First-principles data

r2SCAN gives a neutral Ni vacancy (4-fold site) in Y2RuNi3Ga4 (P-4m2) (30-atom cell) an electronic DOS in a window of about ±0.4 eV centered on the Fermi energy of 0.600 states/eV per atom.
r2SCAN gives Bi on the Te site (BiTe) in Ca2 F2 Te1 (I4/mmm, tetragonal) (1 in 5) a lattice parameter a of 3.945 Å, a cell length c of 12.66 Å, an average distance from the impurity site to the 20 nearest atoms of 3.638 Å and a ΔV_atom/V_atom of 1.038 %.
r2SCAN gives Nb on the Se site (NbSe) in Br3 Gd5 O10 Se2 (C2/m, monoclinic) (1 in 4) a substitutional energy of -4.0 eV.
HSEsol predicts that V11Cr (Cmmm) has an electronic DOS in a window of about ±0.4 eV centered on the Fermi energy of 1.197 states/eV per atom.